Relaxed structures from a DFT study of the reaction O-H* + ZrCp(NMe2)3 → O-Zr(C5H5)(NMe2)2* + HNMe2 (first ligand exchange) on hydroxylated monoclinic ZrO2(-111), with 2.3 terminal OH, 2.3 bridging OH and 2.3 H2O per nm²

They can include metastable forms and reference structures, such as a clean host or a free molecule. Learned potentials proposed many of the starting structures, and made any amorphous part.

A slab (C9H40N2O84Zr37), relaxed in r2SCAN+rVV10 with the first 54 atoms held:
172
Lattice="11.9703 0 0 -4.9808 11.1149 0 0 0 32.5" pbc="T T F"
H 5.86 0.413 6.001
H 0.212 4.119 6
H 6.529 7.819 6
H 2.756 1.686 6.136
H 9.077 5.382 6.142
H 3.428 9.094 6.138
O 3.111 2.58 6.241
H 2.304 3.185 6.204
O -2.541 6.278 6.242
H 8.622 6.88 6.203
O 3.781 9.988 6.242
H 2.974 10.592 6.203
O 6.649 0.411 6.551
O 0.999 4.117 6.552
O 7.317 7.815 6.551
H 7.423 2.475 6.791
H 1.771 6.178 6.792
H -3.879 9.885 6.791
O 7.936 3.178 7.227
O 2.284 6.882 7.227
O -3.366 10.587 7.227
O 10.723 0.509 7.805
O 5.073 4.215 7.805
O -0.578 7.92 7.805
O 4.259 0.51 7.94
O -1.391 4.214 7.941
O 4.928 7.92 7.941
Zr 9.599 2.321 8.351
Zr 3.822 2.596 8.441
Zr 3.948 6.026 8.35
Zr -1.828 6.301 8.441
Zr -1.702 9.731 8.35
Zr 4.492 10.006 8.441
O 8.315 0.715 8.514
O 2.665 4.42 8.515
O -2.986 8.125 8.513
Zr 6.312 0.16 8.612
O 1.773 2 8.566
Zr 0.662 3.864 8.612
O 8.094 5.704 8.568
Zr 6.982 7.569 8.612
O 2.442 9.41 8.565
Zr 0.514 0.441 8.912
Zr 6.834 4.146 8.912
Zr 1.183 7.85 8.912
O 5.869 2.146 9.228
O 0.219 5.851 9.228
O 6.539 9.556 9.228
O -0.573 2.288 9.497
O 5.747 5.994 9.497
O 0.096 9.698 9.497
O 8.567 3.174 9.825
O 2.917 6.88 9.825
O -2.733 10.584 9.825
O 3.769 2.896 10.496
O -1.877 6.598 10.494
O 4.442 10.308 10.492
O 6.673 0.202 10.881
O 1.027 3.902 10.884
O 7.345 7.609 10.877
O 0.222 0.337 11.049
O 6.543 4.039 11.05
O 0.89 7.741 11.049
Zr 5.508 2.047 11.407
Zr -0.13 5.746 11.402
Zr 6.187 9.452 11.398
O 4.246 0.455 11.655
Zr -0.255 2.347 11.666
O -1.401 4.163 11.657
Zr 6.064 6.05 11.658
O 4.917 7.868 11.651
Zr 0.413 9.755 11.655
O 9.736 1.737 11.841
Zr 8.591 3.558 11.844
O 4.088 5.439 11.843
Zr 2.939 7.258 11.844
O -1.565 9.145 11.838
Zr -2.715 10.966 11.845
Zr 8.47 0.149 12.074
Zr 2.83 3.847 12.094
Zr -2.829 7.561 12.076
O 8.11 5.566 12.446
O 2.457 9.27 12.438
O 1.785 1.858 12.457
O 7.31 1.999 12.62
O 1.663 5.697 12.62
O -3.994 9.408 12.609
O 4.564 2.986 12.993
O -1.079 6.705 12.987
O 5.233 10.41 12.984
O -0.254 2.701 13.7
O 6.075 6.418 13.685
O 0.419 10.106 13.685
O 8.917 3.612 14.002
O 3.26 7.325 13.995
O -2.391 11.011 14
O 8.107 0.043 14.235
O -3.18 7.464 14.235
O 2.472 3.741 14.265
Zr 1.501 1.75 14.596
Zr 7.818 5.464 14.581
Zr 2.175 9.158 14.576
Zr 7.654 2.034 14.842
O 0.243 0.191 14.936
O 6.57 3.89 14.913
Zr 2.025 5.731 14.87
O 0.918 7.597 14.939
Zr -3.634 9.435 14.873
O 5.669 1.461 14.983
O 0.014 5.171 14.973
Zr -1.132 7.007 15.031
O 6.335 8.888 14.962
Zr 5.181 10.713 15.025
Zr 4.516 3.288 15.086
Zr -1.278 3.584 15.177
Zr 5.046 7.29 15.16
Zr -0.609 10.978 15.158
O 9.701 1.667 15.547
O 4.068 5.413 15.538
O -1.577 9.091 15.569
O 3.255 1.655 15.709
O -2.391 5.408 15.679
O 3.931 9.103 15.693
O 0.4 2.719 16.284
O 6.727 6.437 16.259
O 1.088 10.126 16.263
H 0.911 3.431 16.71
H 7.235 7.133 16.712
H 1.616 10.84 16.659
O 1.685 5.457 16.934
O -3.979 9.176 16.935
O 7.403 1.76 16.975
O 5.099 3.42 17.179
H 5.227 4.381 17.218
O -0.437 6.982 17.25
O 5.885 10.74 17.247
H 11.24 0.515 17.326
H 8.29 1.579 17.312
H 0.376 6.385 17.277
H 6.682 10.125 17.286
H -0.091 7.876 17.38
H 2.478 5.481 17.478
H -3.19 9.17 17.485
H 8.319 4.362 17.733
H 9.799 3.365 17.764
H 0.246 10.926 18.303
C 9.047 3.882 18.401
Zr 6.417 2.793 18.781
H 9.579 4.7 18.908
H 4.62 6.26 18.861
H 3.46 1.711 19.007
H 3.944 4.618 18.965
C 5.32 0.494 19.135
N 8.416 2.961 19.316
N 5.995 4.747 19.436
C 4.659 5.307 19.42
C 4.382 1.48 19.522
H 10.194 1.888 19.694
H 6.947 6.615 19.717
C 6.411 0.549 20.028
H 2.316 11.048 19.984
C 9.376 2.395 20.231
C 6.861 5.625 20.195
H 7.858 5.203 20.293
H 4.3 5.532 20.438
C 4.887 2.137 20.666
H 8.906 1.663 20.887
H 9.841 3.169 20.86
C 6.145 1.568 20.975
H 4.414 2.95 21.195
H 6.468 5.799 21.211
H 6.788 1.872 21.786
